When Ti2NiZn2 (P4/nmm) is calculated with DFT (r2SCAN), the electric field gradient V$_{zz}$ at Ni is -1.50 ×10²¹ V/m², the EFG asymmetry (Ni) is 0.00, the magnitude of e²qQ/h at the Ni site is 5.89 MHz and the highest pure quadrupole resonance frequency of nickel is 2.95 MHz. We ran r2SCAN+rVV10 on Cs2DyTmSe4 (P2/m) (remark: 4f levels left out) and found that its E_above_hull is 2 meV per atom and its crystal density is 6.05 g/cc. We ran DFT (r2SCAN) on orthorhombic Cu1 Pd1 Ti2 (Pmmm) and found that its magnetic moment is 0.00 Bohr magnetons per atom. When hexagonal Co3 Ga2 Sr1 (P6/mmm) is calculated with DFT (r2SCAN), the reflectance at a wavelength of 450 nm is 39 %, the reflectance at a wavelength of 550 nm is 48 %, the reflectance at a wavelength of 633 nm is 56 % and the reflectance at a wavelength of 650 nm is 56 %. We ran DFT (r2SCAN) on La(SeO3)F (P21/c) and found that its n(O 2p) per atom summed over filled states is 4.8, its occupied O 2p band center relative to the valence band maximum is -2.48 eV, its n(F 2p) per atom summed over filled states is 5.5 and its occupied F 2p band center relative to the valence band maximum is -3.45 eV. When Cs2RbTiCl6 (C2/m) is calculated with r2SCAN+U+rVV10, the depth of the other spin channel's band edge below the valence band maximum is 1.85 eV and the conduction band edge splitting ΔE$_c$ between spin channels is 0.63 eV. When orthorhombic Ca1 Mn1 O2 (Pmmn) is calculated with r2SCAN+U shifted to the HSE06 gap, the direct optical absorption onset E$_{onset}$ at 1 μm⁻¹ is 4.53 eV, the calculated blueshift of the absorption onset from the bandgap is 0.74 eV, the direct optical absorption onset E$_{onset}$ at 10 μm⁻¹ is 5.28 eV, the direct contribution to the absorption coefficient at 589 nm is 0.00 per μm and the η$_{max}$ of an ideal 0.5 μm thick solar cell (direct transitions only) is 0.0 %. We ran DFT (r2SCAN) on tetragonal ordered CaPt$_2$Ge$_{0.5}$Si$_{1.5}$ (P-4m2) and found that its average partial charge on calcium by Bader partitioning is 1.44 e, its average partial charge on platinum by Bader partitioning is -1.49 e, its average partial charge on germanium by Bader partitioning is 0.40 e and its average partial charge on silicon by Bader partitioning is 0.89 e. When SrMgIrZn (R3m) is calculated with DFT (r2SCAN), the formation energy is -0.29 eV per atom. When monoclinic Ge14 Si17 Zn1 (Pm) is calculated with DFT (r2SCAN), the n(Zn 3d) per atom summed over filled states is 9.9, the mean energy of the filled zinc 3d states measured from the Fermi level is -6.89 eV, the n(Ge 4s) per atom summed over filled states is 1.3, the mean energy of the filled germanium 4s states measured from the Fermi level is -9.11 eV, the n(Ge 4p) per atom summed over filled states is 2.8 and the mean energy of the filled germanium 4p states measured from the Fermi level is -3.49 eV. When monoclinic ordered Na$_{1.5}$Li$_{0.5}$RuO$_3$ (C2/m) is calculated with DFT (r2SCAN), the Néel temperature is 78 K, the magnetic transition temperature (MFA) is 277 K, the T$_{CW}$ is 205 K, the bandwidth of spin-wave excitations is 122 meV and the spin-wave velocity along the fastest direction is 15 km/s. When orthorhombic Ca2 La1 Pt1 (Cmcm) is calculated with DFT (r2SCAN), the ρλ figure of merit along the worst transport axis is 36.6 ×10⁻¹⁶ Ω m² and the degree of transport spin polarisation is -2 %.